Simulation summary

Formula & System & Method & Remark & Optical effective mass along the c axis (undoped host, rigid bands, same electron concentration) [mₑ] & Conductivity effective mass perpendicular to c (pristine host, rigid-band model, same electron density) [mₑ] \\
\hline
P6₃mc phase of ZnO with 1.39% of its oxygen atoms replaced by hydrogen (5.9×10²⁰ cm⁻³) & periodically repeated neutral dopants, lattice constants fixed at the undoped r2SCAN values, no SOC & LAK on r2SCAN geometries & the same calculation in HSE06 missed its lab check & 0.389 & 0.403 \\
P6₃mc phase of ZnO with 1.39% of its zinc atoms replaced by titanium (5.9×10²⁰ cm⁻³) & periodically repeated neutral dopants, lattice constants fixed at the undoped r2SCAN values, no SOC & TASK on r2SCAN geometries & the same calculation in HSE06 missed its lab check & 0.447 & 0.467 \\